{"compound": "monoclinic ZrO2", "system": "N at an interstitial site, charge -1, at a 3-fold site of O, C1 symmetry, local vibrational mode: the only one, mainly a stretch of O-N", "method": "r2SCAN", "remark": "its lab check passed, but had no case like this; the structure may be metastable in r2SCAN", "isotope shift of the harmonic wavenumber (¹⁵N in place of ¹⁴N at the defect's N) [cm-1]": -15.5, "isotope shift of the harmonic wavenumber (¹⁸O in place of ¹⁶O at an O 1.49 Å from the defect's N) [cm-1]": -22.9}
{"compound": "adsorbate-free Ru(0001) surface", "system": "ordered monolayer of the carboxylic acid C3H6O2 (R-COOH → RCOO* + ½ H2, R = ethyl), 4.54 molecules/nm², 2 per cell", "method": "optB88-vdW on rev-vdW-DF2 geometries", "remark": "not checked against measurements", "reaction energy per molecule (from the uncoated surface and the gas, negative if favourable) [eV]": -1.68}
{"compound": "baddeleyite-type HfO2", "system": "C atom occupying an O lattice site, charge-state-specific ground-state geometry", "method": "r2SCAN", "remark": "not checked against measurements", "relaxation volume (charge -2, Fermi level at the valence band top) [Å³]": 9.7, "relaxation volume (charge -2, Fermi level at the conduction band bottom) [Å³]": 8.0, "slope of the formation energy with tensile biaxial strain in the (001) plane (charge -2, Fermi level at the valence band top) [meV/%]": -146, "slope of the formation energy with tensile strain under uniaxial stress along [100] (charge -2, Fermi level at the valence band top) [meV/%]": -139}
{"compound": "bare Cu(111) slab", "system": "Br atom (bonded to 3 Cu of the surface; one of 2 alike) of reacted GeBr4 (split into Br2Ge (on Cu) and 2 × Br (on Cu)), adsorbate coverage of 1.14 per nm²", "method": "PBEsol ΔSCF on r2SCAN+rVV10 geometries", "remark": "not checked against measurements; other products may be lower", "core-level Br 3d5/2 binding-energy shift (relative to Br bonded to Ge in gaseous GeBr4, after adding the adsorbate-free surface's work function) [eV]": -2.69}
{"compound": "ReAl12", "space_group": "Im-3", "system": "r2SCAN structure", "method": "LAK + Boltzmann transport with a constant mean free path", "remark": "the same calculation in r2SCAN missed its lab check", "ordinary weak-field Hall coefficient at 295 K (negative if electron-like) [×10⁻¹⁰ m³/C]": 9.36}
{"compound": "polar orthorhombic (Pca21) ZrO2 with Ge on 6.25% of the cation sites", "system": "in-plane lattice fixed to the polar phase's (111) plane at 0% biaxial strain, most stable orientation of this phase, one Zr30Ge2O64 special quasirandom structure", "method": "LDA", "remark": "not checked against measurements", "shortest edge of the pseudocubic cell [Å]": 4.988, "middle edge of the pseudocubic cell [Å]": 5.010, "longest edge of the pseudocubic cell [Å]": 5.237}
{"compound": "gas-phase ion-pair formation e⁻ + MgCpBr → MgCp⁺ + Br⁻ + e⁻", "method": "r2SCAN-D4//ωB97X-D3(BJ)", "remark": "not checked against measurements", "thermochemical threshold energy at 0 K [eV]": 7.56}
{"compound": "W(110) (clean surface)", "system": "reaction MoCl5 → MoCl5* (between the inhibitors) at a full inhibitor layer of 1-hexene (bound by BuCHCH2 → C6H11* + ½ H2; 3.4 per nm²), 1.48 nm² periodic slab, gas held at 10 Pa", "method": "transition-state theory on r2SCAN+rVV10", "remark": "not checked against measurements; from a constrained structure, not a true saddle; the adsorbed precursor is ionized, so this holds only at about one per cell; the inhibitors move aside, over an unknown barrier; the top may be a constrained point on the way into the layer; with estimated vibrations", "log10 of the prefactor of the reaction from the adsorbed state in s⁻¹ (400 °C)": 12.2, "log10 of the rate constant of the reaction from the adsorbed state in s⁻¹ (400 °C)": 6.4}
{"compound": "bare Mo(110) slab", "system": "surface Mo atom (bonded to H and 10 Mo; level with the adsorbate-free surface's top heavy atom; one of 2 alike) beside reacted H2O (split into OH (on Mo) and H (on Mo)), adsorbate coverage of 0.89 per nm²", "method": "RPBE ΔSCF on r2SCAN+rVV10 geometries", "remark": "other products may be lower", "core-level Mo 3d5/2 binding energy (from the Fermi level, calibrated to one measured line) [eV]": 227.64, "core-level Mo 3d5/2 binding-energy shift (relative to the substrate's own line) [eV]": -0.25}
{"compound": "amorphous oxide with a metal composition of In:Ga:Zn = 1:3:6", "system": "In atom (with a share of the trapped electrons; neighbours O at 2.09, 2.29, 2.37 and 2.52 Å; nearest metal Zn at 2.97 Å; 1.81 Å from the defect) at an O vacancy (charge 0; the missing O was bonded to 2 In, 1 Ga and 1 Zn; nearest metals Zn at 1.8 Å, In at 1.8 Å, Ga at 2.3 Å, In at 2.6 Å and Zn at 3.3 Å)", "method": "r2SCAN ΔSCF", "remark": "not checked against measurements; a learned potential made the glass; it may ionize in a larger cell", "core-level In 3d binding-energy shift (relative to its element's mean in the defect-free film) [eV]": -0.73}
{"compound": "a-In-Ga-Zn-O (In:Ga:Zn = 10:1:1) containing an H_i defect", "system": "N = 177 atoms, sample 7", "method": "DD-PBE0", "remark": "a learned potential made the glass; the activation energy is too high, to judge by measurements", "long-range migration barrier from the deepest site (charge +1) [eV]": 1.45}
{"compound": "a-In-Ga-Zn-O (In:Ga:Zn = 4:1:1) containing an O_i defect", "system": "at a site where it rests at charge 0 as a peroxide ion, with O bonded to Ga at 1.94 Å, Zn at 2.11 Å, In at 2.47 Å, and O bonded to In at 2.25 Å, In at 2.29 Å, Fermi level at the conduction band minimum, against ½O2", "method": "HSE06", "remark": "a learned potential made the glass; not checked against measurements, and a related check on crystals missed; a single hole may be bound too weakly; one site in one model", "formation energy (charge -1) [eV]": 0.20}